Compound; System; Theory; Remark; Result
a-Si₃N₄ with an areal density of 4.3 per nm² for NH₂ and 4.3 per nm² for NH; reaction N-H* + Si3H8 → N-SiH2(SiH3)* + SiH4, surface cell area 1.16 nm², p = 10 Pa; transition-state theory on r2SCAN+rVV10; "this method missed its lab check on sticking probabilities; its edge-sharing tetrahedra may be unusually reactive; one patch of a glass that a learned potential made; other bonds change too; the saddle may be that of another motion; the slab has a lower form"; "Arrhenius activation energy E_a with the adsorbed state as initial state, T = 250 °C 1.20 eV; log10 of the forward prefactor in s⁻¹ at 250 °C, with the adsorbed state as the initial state 12.6; common logarithm of the forward reaction rate coefficient (per second, from the adsorbed state) at 250 °C 1.0; log10(k_−1/s⁻¹) for the reverse step at 250 °C -4.5; log10 of the reactive sticking coefficient at 250 °C -11.3"
amorphous Al₂O₃ surface bearing 7.2 OH groups per nm²; "reaction [C6H6N]* + Ru(tmm)(CO)3 → [C6H6N]Ru(tmm)(CO)2* + CO (Ru(tmm)(CO)3 = tricarbonyl(trimethylenemethane)ruthenium) at a full inhibitor layer of aniline (bound by aniline + OH* → C6H6N* + H2O; 4.5 per nm²), less one molecule per cell,, surface cell area 1.11 nm², p = 10 Pa"; transition-state theory on ωB97M-V//r2SCAN+rVV10; "not checked against measurements; an unconfirmed saddle; one patch of a glass that a learned potential made; the slab has a lower form; with estimated vibrations"; "Arrhenius activation energy E_a with the adsorbed state as initial state, T = 250 °C 1.51 eV; common logarithm of the forward reaction rate coefficient (per second, from the adsorbed state) at 250 °C -2.6; log10(k_−1/s⁻¹) for the reverse step at 250 °C 7.6; log10 of the reactive sticking coefficient at 250 °C -15.9"
amorphous SiO₂ surface bearing 4.1 OH groups per nm²; "reaction [C2H3O2]* + Mo(CO)6 → [C2H3O2]Mo(CO)5* + CO at a full inhibitor layer of acetic acid (bound by AcOH + OH* → C2H3O2* + H2O; 3.4 per nm²), surface cell area 1.45 nm², p = 10 Pa"; transition-state theory on ωB97M-V//r2SCAN+rVV10; "not checked against measurements; from a constrained structure, not a true saddle; one patch of a glass that a learned potential made; the slab has a lower form; with estimated vibrations"; "Arrhenius activation energy E_a with the adsorbed state as initial state, T = 250 °C 1.42 eV; common logarithm of the forward reaction rate coefficient (per second, from the adsorbed state) at 250 °C -1.2; log10(k_−1/s⁻¹) for the reverse step at 250 °C 6.1; log10 of the reactive sticking coefficient at 250 °C -11.5"
clean tungsten (110) surface; "reaction Mo(cht)(CO)3 → C10H7MoO3* + H* (by C-H scission; Mo(cht)(CO)3 = tricarbonyl(cycloheptatriene)molybdenum), surface cell area 1.13 nm², p = 10 Pa"; transition-state theory on optB88-vdW//r2SCAN+rVV10; "r2SCAN+rVV10 missed its lab check on sticking probabilities; the adsorbed molecule has a nearly broken bond"; "Arrhenius activation energy E_a with the adsorbed state as initial state, T = 250 °C 0.48 eV; common logarithm of the forward reaction rate coefficient (per second, from the adsorbed state) at 250 °C 8.3"
amorphous HfO₂ surface bearing 6.7 OH groups per nm²; reaction O-H* + HfI4 → O-HfI3* + HI, surface cell area 1.19 nm², p = 10 Pa; transition-state theory on ωB97M-V//r2SCAN+rVV10; "r2SCAN+rVV10 missed its lab check on sticking probabilities; one patch of a glass that a learned potential made; with estimated vibrations"; "Arrhenius activation energy E_a with the adsorbed state as initial state, T = 250 °C 0.85 eV; common logarithm of the forward reaction rate coefficient (per second, from the adsorbed state) at 250 °C 4.3; log10(k_−1/s⁻¹) for the reverse step at 250 °C 8.5; log10 of the reactive sticking coefficient at 250 °C 0.0"
clean molybdenum (110) surface; "reaction C2H3O* + H2 → C2H4O + H* at a full inhibitor layer of acetic acid (bound by AcOH → C2H3O* + O* + ½ H2; 3.9 per nm²), surface cell area 1.54 nm², p = 10 Pa"; transition-state theory on r2SCAN+rVV10; this method missed its lab check on layers' densities and losses; "Arrhenius activation energy E_a with the adsorbed state as initial state, T = 250 °C 0.24 eV; log10 of the forward prefactor in s⁻¹ at 250 °C, with the adsorbed state as the initial state 9.3; common logarithm of the forward reaction rate coefficient (per second, from the adsorbed state) at 250 °C 7.0; log10(k_−1/s⁻¹) for the reverse step at 250 °C 7.8; Arrhenius-form activation energy for release of the gaseous product from the surface at 250 °C 1.44 eV; log10(ν_des / s⁻¹) of the gaseous product at 250 °C 18.7"
clean ruthenium (0001) surface; "reaction Ru(cymene)(chd) → C16H21Ru* + H* (by C-H scission; Ru(cymene)(chd) = (1,3-cyclohexadiene)(p-cymene)ruthenium) at a full inhibitor layer of butanethiol (bound by BuSH → C4H9S* + ½ H2; 5.7 per nm²), surface cell area 1.57 nm², p = 10 Pa"; transition-state theory on r2SCAN+rVV10; "not checked against measurements; from a constrained structure, not a true saddle; with estimated vibrations"; "Arrhenius activation energy E_a with the adsorbed state as initial state, T = 250 °C 6.36 eV; log10 of the forward prefactor in s⁻¹ at 250 °C, with the adsorbed state as the initial state 12.3; common logarithm of the forward reaction rate coefficient (per second, from the adsorbed state) at 250 °C -49.0; log10 of the reactive sticking coefficient at 250 °C -62.6"
amorphous Ta₂O₅ with 4.7 OH per nm² plus the O-MoF₅* groups left by O-H* + MoF₆ → O-MoF₅* + HF; reaction MoF5* + H2 → MoHF4* + HF, surface cell area 1.27 nm², p = 10 Pa; transition-state theory on optB88-vdW//r2SCAN+rVV10; "not checked against measurements; a lower path may exist; one patch of a glass that a learned potential made; the precursor's own reaction is doubtful; the slab has a lower form"; "Arrhenius activation energy E_a with the adsorbed state as initial state, T = 250 °C 1.48 eV; common logarithm of the forward reaction rate coefficient (per second, from the adsorbed state) at 250 °C -4.4; log10(k_−1/s⁻¹) for the reverse step at 250 °C 9.9; log10 of the reactive sticking coefficient at 250 °C -17.2"
dimerized Ge(100)-(2×1) surface saturated with one H atom per dimer atom; reaction Ge-H* + SiMe3(NMe2) → Ge-SiMe3* + HNMe2 (SiMe3(NMe2) = (dimethylamino)trimethylsilane), surface cell area 1.28 nm², p = 10 Pa; transition-state theory on rev-vdW-DF2//r2SCAN+rVV10; this method missed its lab check on sticking probabilities; "Arrhenius activation energy E_a with the adsorbed state as initial state, T = 250 °C 0.89 eV; common logarithm of the forward reaction rate coefficient (per second, from the adsorbed state) at 250 °C 2.4; log10(k_−1/s⁻¹) for the reverse step at 250 °C 2.8; log10 of the reactive sticking coefficient at 250 °C -11.2"
clean copper (111) surface; "reaction C5H4N* + H2O → pyridine + OH* at a full inhibitor layer of pyridine (bound by pyridine → C5H4N* + ½ H2; 4.7 per nm²), surface cell area 1.48 nm², p = 10 Pa"; transition-state theory on rev-vdW-DF2//r2SCAN+rVV10; "r2SCAN+rVV10 missed its lab check on layers' densities and losses; a higher saddle may lie on the way"; "Arrhenius activation energy E_a with the adsorbed state as initial state, T = 250 °C 0.90 eV; common logarithm of the forward reaction rate coefficient (per second, from the adsorbed state) at 250 °C 2.6; log10(k_−1/s⁻¹) for the reverse step at 250 °C 2.7; log10 of the reactive sticking coefficient at 250 °C -10.8"
hydroxylated m-ZrO₂(1̄11) surface (4.5 bridging OH/nm²); reaction O-H* + Mo(PhEt)2 → O-Mo(PhEt)(PhEt·H)* (Mo(PhEt)2 = bis(ethylbenzene)molybdenum), surface cell area 1.33 nm², p = 10 Pa; transition-state theory on optB88-vdW//r2SCAN+rVV10; "r2SCAN+rVV10 missed its lab check on sticking probabilities; a lower path may exist; with estimated vibrations"; "Arrhenius activation energy E_a with the adsorbed state as initial state, T = 250 °C 1.15 eV; common logarithm of the forward reaction rate coefficient (per second, from the adsorbed state) at 250 °C 2.0; log10(k_−1/s⁻¹) for the reverse step at 250 °C 5.6; log10 of the site-normalised forward rate (s⁻¹) at 250 °C, reverse step neglected -1.5"
clean (100)-oriented TiN surface; "reaction [C4H4N]* + MoO2Cl2 → Cl* + [C4H4N]MoO2Cl* at a full inhibitor layer of pyrrole (bound by pyrrole → C4H4N* + ½ H2; 3.9 per nm²), surface cell area 1.78 nm², p = 10 Pa"; transition-state theory on r2SCAN+rVV10; "not checked against measurements; its electronic state is in doubt; other bonds change too; with estimated vibrations"; "Arrhenius activation energy E_a with the adsorbed state as initial state, T = 400 °C 1.00 eV; log10 of the forward prefactor in s⁻¹ at 400 °C, with the adsorbed state as the initial state 13.2; common logarithm of the forward reaction rate coefficient (per second, from the adsorbed state) at 400 °C 5.7; log10(k_−1/s⁻¹) for the reverse step at 400 °C 9.3; log10 of the site-normalised forward rate (s⁻¹) at 400 °C, reverse step neglected 4.1"
H-terminated Si₀.₅Ge₀.₅(100)-(2×1) (one H per dimer atom); reaction Ge-H* + PCl3 → Ge-Cl* + PHCl2, surface cell area 1.22 nm², p = 10 Pa; transition-state theory on rev-vdW-DF2//r2SCAN+rVV10; "this method missed its lab check on sticking probabilities; a lower path may exist; one random arrangement of the alloy"; "Arrhenius activation energy E_a with the adsorbed state as initial state, T = 250 °C 1.06 eV; common logarithm of the forward reaction rate coefficient (per second, from the adsorbed state) at 250 °C 1.8; log10(k_−1/s⁻¹) for the reverse step at 250 °C -1.4; log10 of the reactive sticking coefficient at 250 °C -12.0"
H/Si(110) (1 H on each first-layer Si); reaction Si-H* + AsH3 → Si-AsH2* + H2, surface cell area 1.25 nm², p = 10 Pa; transition-state theory on rev-vdW-DF2//r2SCAN+rVV10; this method missed its lab check on sticking probabilities; "Arrhenius activation energy E_a with the adsorbed state as initial state, T = 250 °C 1.85 eV; common logarithm of the forward reaction rate coefficient (per second, from the adsorbed state) at 250 °C -6.2; log10(k_−1/s⁻¹) for the reverse step at 250 °C -10.9; log10 of the reactive sticking coefficient at 250 °C -19.7"
amorphous TiO2 with 4.1 OH per nm²; "reaction [C4H11O3P]* + Ru(tmm)(CO)3 → [C4H11O3P]Ru(tmm)(CO)2* + CO (Ru(tmm)(CO)3 = tricarbonyl(trimethylenemethane)ruthenium) at a full inhibitor layer of butylphosphonic acid (bound by BuPO3H2 + OH* → PC4H10O3* + H2O; 3.4 per nm²), 1.46 nm² cell, gas at 10 Pa"; transition-state theory on r2SCAN+rVV10; "not checked against measurements; an unconfirmed saddle; one patch of a glass that a learned potential made; with estimated vibrations"; "Arrhenius activation energy E_a with the adsorbed state as initial state, T = 250 °C 1.74 eV; log10 of the forward prefactor in s⁻¹ at 250 °C, with the adsorbed state as the initial state 12.7; common logarithm of the forward reaction rate coefficient (per second, from the adsorbed state) at 250 °C -4.1; log10(k_−1/s⁻¹) for the reverse step at 250 °C 9.7; log10 of the reactive sticking coefficient at 250 °C -15.7"